With DFT-LDA, we obtain for Ca4HfPtO8 (P2/m) (-4.5% biaxial strain in the (010) plane, other dimensions held) a theoretical VBM–CBM gap of 1.05 eV.
Calculations on dicobalt boride (I4/mcm) (+1.2% (001) biaxial strain) with GGA-PBEsol yield an out-of-plane strain normal to (001) of -1.273 %.